Calculated properties

[r2SCAN] LiCuCoF6 (Pc): formation energy = -2.3 eV per atom
[r2SCAN] Ni2Mo5Se13 (P-6m2): formation energy = -0.6 eV per atom
[r²SCAN+rVV10] In2TeS (Pmn21): formation energy = -0.5 eV per atom
[r²SCAN+rVV10] HPC-Bi2O3: formation energy = -1.3 eV per atom [lab value: Bi2O3 (P21/c): formation enthalpy -573.9 kJ/mol]
[r2SCAN] CaMgC (P4/nmm): formation energy = 0.2 eV per atom
[PBE] NaBO2 (I-42d): formation energy = -2.2 eV per atom [lab value: NaBO2 (R-3c): formation enthalpy -2.528 eV/atom (298 K)]
[r2SCAN] Ag2PdF6 (P-3m1): formation energy = -1.4 eV per atom
[r2SCAN] W2NiB2 (Immm): formation energy = -0.5 eV per atom
[r2SCAN] α-SnS (Pnma): formation energy = -0.5 eV per atom [lab value: formation enthalpy -100 kJ/mol, or -0.518 eV/atom (298 K)]
[r2SCAN] CeRu3Si2 (P6/mmm): formation energy = -0.7 eV per atom
[r2SCAN] LaMnCuGa2 (I-4m2): formation energy = -0.5 eV per atom
[PBE] B2 NbRu: formation energy = -0.2 eV per atom
[r²SCAN+U] Na2CuFeO4 (P21/m): formation energy = -1.5 eV per atom
[r2SCAN] ScHfIr8 (Amm2): formation energy = -0.6 eV per atom
[r2SCAN] Hf2CdN (P63/mmc): formation energy = -1.0 eV per atom
[PBE] KNb4O5F (P4/mmm): formation energy = -2.3 eV per atom
[r2SCAN] UMo13P9 (P-6m2): formation energy = -0.6 eV per atom
[r2SCAN] Nb3Se4 (P63/m): formation energy = -1.0 eV per atom
[PBE] RbTaB2O6 (Pmn21): formation energy = -2.6 eV per atom
[r2SCAN] LuB3O6 (P21): formation energy = -2.9 eV per atom
[r2SCAN] NaMnCr3S6 (C2): formation energy = -1.1 eV per atom
[r²SCAN+rVV10] LiTl2AgTe2 (P-4m2): formation energy = -0.5 eV per atom
[HSEsol] RbAgCdTe2 (I-4m2): formation energy = -0.7 eV per atom
[r2SCAN] Gd4B3C4 (P2/m): formation energy = -0.5 eV per atom
[r²SCAN+U] Ra2MnCl6 (P-3m1): formation energy = -2.4 eV per atom
[HSE06] Sr3Ga2P4 (Pnnm): formation energy = -1.0 eV per atom
[r2SCAN] Co2Ga5Ge (Pnnm): formation energy = -0.1 eV per atom
[r²SCAN+U] CsVO2 (I-42d): formation energy = -2.1 eV per atom
[PBE] Li3CuC6 (C2/m): formation energy = 0.1 eV per atom
[r2SCAN] AuIn3Bi (R3m): formation energy = -0.1 eV per atom
[r2SCAN] Na2TiO3 (C2/c): formation energy = -2.7 eV per atom [lab value: Na2TiO3 (phase not stated): formation enthalpy -380 kcal/mol, or -2.746 eV/atom (298 K)]
[r²SCAN+rVV10] Nowotny–Juza LiZnAs: formation energy = -0.6 eV per atom